{"formula": "CdZn3S4 (cadmium zinc sulfide)", "case": "(11-20)-oriented slab, ~8 Å thick, indexed on the ordered crystal's axes, outermost S replaced by Te", "xc": "revPBE", "electron affinity (EA) [eV]": 3.57}